We ran mBEEF on B2 NiAl (Pm-3m, no. 221) and found that its electronic density of states near the Fermi level (within about 0.2 eV) is 0.394 states/eV per atom and its avg. Fermi velocity vF is 7.333 10⁵ m/s.

When rhombohedral intermetallic BaCuZn2 (R3m, no. 160) is calculated with r2SCAN, the phonon-induced electrical resistivity parallel to the basal plane at 300 K is 21.32 micro-ohm cm, the phonon resistivity ρph parallel to c at T = 300 K is 103.5 micro-ohm cm, the λep is 0.631 and the 300 K electron mean free path is 5.125 nm.

When orthorhombic intermetallic NbNi2 (Immm, no. 71) is calculated with HSE06 (remark: doubtful: it includes the strain energy of another functional's geometry), the formation energy per atom is -0.2 eV/atom.

We ran HSE06+D3 on triclinic SeTe2 (P1, no. 1) and found that its V/N is 33 A^3/atom.